Calculated properties

Calculations on a dilute Pd solute in Co in P4132 with r2SCAN meta-GGA yield a heat of solution of palladium on the cobalt sublattice of 0.08 eV, a heat of solution of palladium on the cobalt sublattice at the solubility limit of 0.12 eV and a volume change per Pd atom substituting for Co of 5.0 Å^3.